{"compound": "amorphous indium gallium oxide with an atomic In:Ga ratio of 1:5", "system": "Ga atom (bonded to 6 O; 2.53 Å from the defect) at interstitial H (charge +1; as a hydroxyl; nearest metals Ga at 2.3 Å, In at 2.4 Å, Ga at 2.5 Å, In at 2.7 Å and Ga at 2.8 Å)", "method": "HSE06 on r²SCAN geometries", "remark": "such values missed their lab check; a learned potential made the glass", "⁷¹Ga NMR quadrupolar coupling parameter C_Q [MHz]": 13.8}
{"compound": "amorphous gallium zinc oxide with an atomic Ga:Zn ratio of 2:1", "system": "Ga atom (bonded to 5 O; 2.40 Å from the defect) at interstitial H (charge +1; as a hydroxyl; nearest metals Ga at 2.4 Å, Ga at 2.4 Å, Ga at 2.6 Å, Ga at 2.9 Å and Ga at 2.9 Å)", "method": "HSE06 on r²SCAN geometries", "remark": "such values missed their lab check; a learned potential made the glass; includes a lasting rearrangement of the glass", "⁷¹Ga NMR quadrupolar coupling parameter C_Q [MHz]": 15.5}
{"compound": "amorphous gallium zinc oxide with an atomic Ga:Zn ratio of 1:1", "system": "Ga atom (bonded to 4 O; 3.62 Å from the defect) at an O vacancy (charge +2; the missing O was bonded to 2 Ga and 1 Zn; nearest metals Ga at 2.7 Å, Ga at 3.2 Å, Ga at 3.3 Å, Zn at 3.4 Å and Ga at 3.5 Å)", "method": "LAK on r²SCAN geometries", "remark": "such values missed their lab check; a learned potential made the glass; includes a lasting rearrangement of the glass", "⁷¹Ga NMR quadrupolar coupling parameter C_Q [MHz]": -19.3}
{"compound": "amorphous mixed oxide of indium, gallium and zinc in the atomic proportions 2:3:1", "system": "Ga atom (bonded to 4 O; 2.57 Å from the defect) at interstitial H (charge -1; as a hydroxyl; nearest metals Ga at 2.6 Å, Ga at 2.6 Å, Ga at 2.8 Å, Ga at 3.4 Å and Zn at 3.4 Å)", "method": "LAK on r²SCAN geometries", "remark": "such values missed their lab check; a learned potential made the glass; it may ionize in a larger cell; metals trap two of the electrons, and in HSE06 such forms are almost never as stable as charge +1", "⁷¹Ga NMR quadrupolar coupling parameter C_Q [MHz]": -12.0}
{"compound": "amorphous Ga-Zn oxide (Ga:Zn = 1:2)", "system": "Ga atom (bonded to 4 O at 1.84 to 1.88 Å), defect-free, quenched sample 4", "method": "r2SCAN", "remark": "such values missed their lab check; a learned potential made the glass", "⁷¹Ga NMR quadrupolar coupling parameter C_Q [MHz]": -17.9, "EFG tensor asymmetry": 0.71}
{"compound": "amorphous In-Ga-Zn oxide (In:Ga:Zn = 1:4:1)", "system": "Ga atom (bonded to 5 O; 3.20 Å from the defect) at an O vacancy (charge 0; the missing O was bonded to 3 In and 1 Ga; nearest metals Ga at 1.6 Å, In at 1.8 Å, In at 2.6 Å, In at 2.7 Å and Ga at 3.2 Å)", "method": "r2SCAN", "remark": "such values missed their lab check; a learned potential made the glass", "⁷¹Ga NMR quadrupolar coupling parameter C_Q [MHz]": -20.3, "EFG tensor asymmetry": 0.16}
{"compound": "amorphous Ga-Zn oxide (Ga:Zn = 5:1)", "system": "Ga atom (bonded to 4 O; 2.85 Å from the defect) at an O vacancy holding one H (charge +1; as H on metal; the missing O was bonded to 3 Ga; nearest metals Ga at 1.8 Å, Ga at 2.1 Å, Ga at 2.9 Å, Ga at 3.1 Å and Ga at 3.7 Å)", "method": "r2SCAN", "remark": "such values missed their lab check; a learned potential made the glass; includes a lasting rearrangement of the glass", "⁷¹Ga NMR quadrupolar coupling parameter C_Q [MHz]": -28.8, "EFG tensor asymmetry": 0.78}